Calculated properties

Formula  System  Theory  Remark  Result
antipolar orthorhombic Pbca ZrO2 with a magnesium cation fraction of 3.12% and a compensating oxygen-vacancy concentration of 1.56% of O sites  epitaxially strained to the (111) plane of the polar phase at +2% biaxial strain, in its own lowest-energy orientation, single Zr31MgO63 SQS  r2SCAN+rVV10  -  cell volume normalized per cation site 34.58 Å3; average in-plane stress (positive = tensile, negative = compressive) 8.0 GPa
scandium-doped AlN, hexagonal BN-like polymorph with planarity enforced, 41.7% cation-site doping  ε_xx = ε_yy = -3% referred to the wurtzite phase's (0001) plane, one SQS realization, Al28Sc20N48  r2SCAN+rVV10  -  cell volume normalized per cation site 20.66 Å3; c/a 1.444; average in-plane stress (positive = tensile, negative = compressive) -43.5 GPa
t-HfO2:Ba (P42/nmc) with 3.12% Ba on the cation sublattice and 1.56% charge-compensating V_O on the O sublattice  epitaxially strained to the (001) plane of the polar phase at 0% biaxial strain, in its own lowest-energy orientation, single Hf31BaO63 SQS  r2SCAN+rVV10  the tetragonal cell is distorted, and is tetragonal only on average  cell volume normalized per cation site 33.61 Å3; average in-plane stress (positive = tensile, negative = compressive) 1.0 GPa
polar orthorhombic (space group No. 29) HfO2 with Sn on 3.12% of cation sites and uncompensated V_O on 1.56% of the O sublattice  stress-free, one SQS (Hf31SnO63), homogeneous switching, polar layers become spacers and spacers become polar  r2SCAN+rVV10  another path to the same state is lower  volume per cation at the transition state 35.14 Å3; calculated energy gap (at the transition state) 3.51 eV